HfZrO4 in #7, Y_Zr–Y_Zr, polar orthorhombic phase, Hf and Zr in alternate (001) planes, charge -1, spin 1/2, about C1 symmetry, nucleus: Hf with 7 O at 2.09 to 2.25 Å, 2.1 Å from the atom with the most spin
functional: PBEsol on HSE06 geometries
remark: this charge is never the stable one; the isotropic part lacks core polarization
¹⁷⁷Hf Fermi contact hyperfine interaction: -14.5 MHz
dipolar ¹⁷⁷Hf hyperfine coupling constant T (A∥ = a_iso + 2T): -0.42 MHz

coherent, periodic (111) multilayer of perovskite-phase SrTiO3 and BaZrO3, 1/1 cation-plane period, relaxed to zero stress, P1 symmetry, pseudocubic axes a ≤ b ≤ c, monodomain at 0 K with the strain fixed
functional: DFT-LDA
remark: the same calculation in r2SCAN+rVV10 missed its lab check; a very soft mode makes the permittivity uncertain normal to the layers; its symmetry isn't settled; omits the quantum motion that keeps real SrTiO3 non-polar
lowest principal static dielectric constant: 63.0
middle eigenvalue of the static dielectric tensor: 143
largest principal static dielectric constant: 175

the reaction AlCpCl* → Al(Cp)* + Cl* on Al/Ir-terminated IrAl(110)
functional: harmonic transition-state theory on r2SCAN+rVV10//rev-vdW-DF2
remark: the same calculation in rev-vdW-DF2 missed its lab check on barriers; an adsorbate's ring lies on the surface, and has nearly left its metal
log10 of the forward rate constant in s⁻¹ at 200 °C: -0.9
log10 of the forward rate constant in s⁻¹ at 300 °C: 1.8
log10 of the forward rate constant in s⁻¹ at 400 °C: 3.7

amorphous Ga-Zn oxide (Ga:Zn = 5:1), Ga atom (bonded to 5 O; 3.88 Å from the defect) at interstitial H (charge -1; as H on metal; nearest metals Ga at 1.6 Å, Ga at 1.6 Å, Ga at 2.9 Å, Ga at 3.0 Å and Ga at 3.3 Å)
functional: LAK on r2SCAN geometries
remark: such values missed their lab check; a learned potential made the glass; usually not the lowest form at this charge
⁷¹Ga quadrupolar coupling constant C_Q: -15.4 MHz

pristine W(110) surface, reaction Ti(NMe2)3* → Ti(NMe2)2* + NMe2* (further dissociation; following Ti(NMe2)4 → Ti(NMe2)3* + NMe2*; the grafted Ti is bonded to four W of the surface), periodic surface cell, 1.13 nm²
functional: r2SCAN+rVV10
remark: not checked against measurements
reaction barrier: 0.38 eV
barrier for the reverse reaction: 0.49 eV

(01-12) surface of α-AlF3 at its pentacoordinate site, ligand transfer F* + AlCl(CH3)2 → Cl* + AlF(CH3)2, which hands Cl to a top Al atom (originally bonded to 5 F; already with 2 Cl in place of as many F), 1.92 nm^2 surface supercell
functional: HSE06-D3(BJ)//r2SCAN+rVV10
remark: r2SCAN+rVV10 missed its lab check on barriers; a higher saddle may lie on the way; a lower path may exist; other bonds change too; the barrier may be largely the molecule's release from another site
forward activation barrier starting from the adsorbed reactant: 2.00 eV
E_TS − E_separated reactants: -0.16 eV
transition-state energy relative to the adsorbed products: 0.61 eV

fluorine ingress at the stepped (211) face of rhodium, θ_F = 1.4 atoms/nm², lowest surface minimum → lowest subsurface minimum ≤ 2.15 Å deep
functional: r2SCAN+rVV10 on rescaled rev-vdW-DF2 geometries
remark: not checked against measurements; the slab may have a lower magnetic state; the saddle leads to a state with a displaced host atom
overall energy barrier without zero-point correction: 4.27 eV

o-HfO2 in #29, Si_Hf–Sc_Hf, charge -2, spin 1/2, about C1 symmetry, nucleus: Sc with 7 O at 2.13 to 2.35 Å, part of the defect, 3.25 Å from the atom with the most spin
functional: DD-PBE0 on HSE06 geometries
remark: not checked against measurements; the electron may be partly the host's own
C_Q(⁴⁵Sc): -9.74 MHz

amorphous In-Ga-Zn-O (In:Ga:Zn = 3:1:1), In atom (with a share of the trapped electrons; neighbours O at 2.14, 2.15, 2.23 and 2.41 Å; nearest metal In at 2.85 Å; 4.0 Å from the defect) at interstitial H (charge -1; as a hydroxyl; nearest metals Zn at 2.3 Å, In at 2.5 Å, Zn at 2.5 Å, In at 2.7 Å and In at 3.0 Å)
functional: LAK on r2SCAN geometries
remark: such values missed their lab check, which had only other elements; a learned potential made the glass; metals trap two of the electrons, and in HSE06 such forms are almost never as stable as charge +1
¹¹⁵In NQCC (C_Q): -319 MHz
η_Q: 0.47

SiMe4 adsorbed on fluorinated bixbyite In2O3(111), with 3.4 bridging F per nm², non-dissociative adsorption, θ = 0.56 nm⁻²
functional: ωB97M-V//r2SCAN+rVV10
remark: not checked against measurements
adsorption energy, negative when adsorption is favourable: -0.71 eV

amorphous In-Ga-Zn oxide (In:Ga:Zn = 1:1:2), Zn atom (bonded to 5 O; to 4 O without the defect; 2.45 Å from the defect) at an O vacancy with one H 4.8 Å away (charge -1; as H on metal; the missing O was bonded to 1 In and 2 Zn; the metals nearest to the vacant site are In at 1.4 Å, Zn at 2.0 Å, Zn at 2.5 Å, Zn at 3.1 Å and Zn at 3.3 Å)
functional: DFT (r2SCAN)
remark: such values missed their lab check; a learned potential made the glass; metals trap two of the electrons, and in HSE06 such forms are almost never as stable as charge +1
⁶⁷Zn quadrupole coupling C_Q (eQV_zz/h): 31.7 MHz
η_Q: 0.20

amorphous In-Ga-Zn oxide (In:Ga:Zn = 2:1:3), Zn atom (bonded to 4 O at 1.92 to 1.98 Å), defect-free, quenched sample 4
functional: r2SCAN with semicore states
remark: such values missed their lab check; a learned potential made the glass
⁶⁷Zn quadrupole coupling C_Q (eQV_zz/h): -20.2 MHz